DFT results

Crystal  Case  Theory  Calculated min. direct gap [eV]
antifluorite Na₂Te  +1.6% uniaxial strain parallel to [111]  HSE06@PBE  2.672